Simulation summary

Within DD-r2SCAN, the S<sub>O</sub>–V<sub>O</sub> pair in α-quartz SiO<sub>2</sub> (net spin 0 μB at charge 0 and 1 μB at charge -1) (remark: the same atoms are lower as another defect; such values missed their lab check) is found to have an emission width at 0 K (hole capture at charge -1) of 0.65 eV.